According to HSE06 ΔSCF on r2SCAN geometries, an O atom (neighbours Ga at 1.82 Å (which has 4 O), In at 2.05 Å (4 O), Zn at 2.17 Å (4 O); 3.08 Å from the defect) at an O vacancy holding one H (charge +1; as H on metal; the missing O was bonded to 2 In and 1 Ga; nearest metals Ga at 1.7 Å, In at 2.1 Å, Zn at 3.3 Å, In at 3.4 Å and In at 3.6 Å) in amorphous InGaZnO4 of low density (4.75 g/cm³) (remark: not checked against measurements; a learned potential made the glass; includes a lasting rearrangement of the glass; without the cell's charged background, about 0.2 eV higher per unit of positive charge) has an O 1s core-level shift (CLS) from the mean O binding energy in the pristine film of -0.11 eV.